monoclinic AuInGeSe<sub>2</sub>S<sub>2</sub> in C2, monoclinic (ε_[100] = -1.6%, uniaxial) was studied in HSE, where its longest Ge–X distance (X = first-shell neighbor) equals 2.369 Å and its average Poisson strain equals 0.361 %.

antifluorite dilithium sulfide in Fm-3m, cubic was studied in GGA-PBEsol, where its cell length a equals 5.655 Å, its crystal density equals 1.688 g cm⁻³, its mean nearest-neighbour (NN) spacing equals 2.449 Å and its minimum nearest-neighbour distance for Li equals 2.449 Å. When it is measured, a = 5.7 Å (fluorite) and the density is 1.66 g/cm³.